DFT results

[HSE] an N vacancy with added 2 H near the interface of Si3N4 on the polar faces of GaN, 1.4 Å into the amorphous Si3N4 from interface 2, the N face, (000-1), of GaN against Si3N4 (remark: one site in one model; not checked against measurements): binding energy (positive if bound) relative to 2 separate atoms of interstitial H 1.8 Å into the amorphous Si3N4 (Fermi level at the CBM of GaN) = -0.06 eV